r2SCAN predicts that the (201) surface of Al3Te5 (Pnnm) has an E_surf of 0.30 J/m^2. r²SCAN+rVV10 gives the (11-2) surface of As4S5 (P21/m) an E_surf of 0.18 J/m^2. r²SCAN+rVV10 predicts that the (01-14) surface of BiLa2NaSeS (No. 164) has an E_surf of 0.54 J/m^2. r²SCAN+rVV10 predicts that the (10-14) surface of Sb2As2Te5S (R3m) has an E_surf of 0.34 J/m^2. r2SCAN gives the (001) surface of VPtB5P6O26 (No. 30) an E_surf of 2.14 J/m^2. r2SCAN gives the (110) surface of Al3Sc2La3O12 (No. 230) an E_surf of 2.15 J/m^2. r2SCAN predicts that the (11-26) surface of HfGeCl6 (No. 146) has an E_surf of 0.07 J/m^2. r²SCAN+rVV10 gives the (11-21) surface of CuRbSe (No. 187) (remark: may be polar) an E_surf of 0.52 J/m^2. r²SCAN+rVV10 predicts that the (100) surface of Mg2CuAgSb2 (I-4c2) has an E_surf of 0.81 J/m^2. r2SCAN gives the (112) surface of Ga8Cu2Ca (No. 139) an E_surf of 0.89 J/m^2. r2SCAN predicts that the (131) surface of Sc3AsSe2 (C2/c) has an E_surf of 0.60 J/m^2. r2SCAN gives the (100) surface of InN (Pbam) an E_surf of 1.25 J/m^2. r2SCAN predicts that the (001) surface of Ga5Ta10GeC2 (No. 38) has an E_surf of 2.40 J/m^2. r²SCAN+rVV10 gives the (211) surface of Bi3In4 (No. 220) an E_surf of 0.54 J/m^2. r²SCAN+rVV10 gives the (122) surface of Zn2HgSbI3 (No. 25) an E_surf of 0.23 J/m^2. r2SCAN gives the (201) surface of alpha-VIr (Cmmm) an E_surf of 2.95 J/m^2.